DFT results

With r2SCAN+rVV10, we obtain for the cadmium zinc selenide Cd3ZnSe4 [P-43m, no. 215] a mean on site force constant (Cd) of 92 N/m, a mean on site force constant (Zn) of 90 N/m and a mean on site force constant (Se) of 124 N/m.

With r2SCAN+rVV10 and r2SCAN, we obtain for In2MgS2Se2 [R-3m, no. 166] a mean longitudinal polar phonon of 26 meV.

With DFT (r2SCAN), we obtain for the silver cobalt sulfide AgCoS2 [P6_3/mmc, no. 194] a rms displacement along one axis at 298 K (Ag) of 0.154 Å, a rms displacement along one axis at 298 K (Co) of 0.065 Å and a rms displacement along one axis at 298 K (S) of 0.072 Å.

With r2SCAN + spin-orbit coupling, we obtain for mobile holes (h⁺) in AsSSe [C2/m, no. 12] (remark: The undoped crystal's own electrons and holes change the coefficient by 10 μV/K or more up to 10¹⁹ per cm³ at 600 K and up to 10²⁰ at 900 K, and the second set's often at heavier doping and lower temperature too. Those values, of which some even have their sign reversed, hang on the gap, and on giving electrons and holes the same relaxation time. r2SCAN usually makes a gap too narrow. HSE06 gives these bands a gap of 0.69 eV) a highest power factor over relaxation time (300 K) of 38 ×10¹⁰ W/(m K² s), a highest power factor over relaxation time (600 K) of 86 ×10¹⁰ W/(m K² s) and a highest power factor over relaxation time (900 K) of 110 ×10¹⁰ W/(m K² s).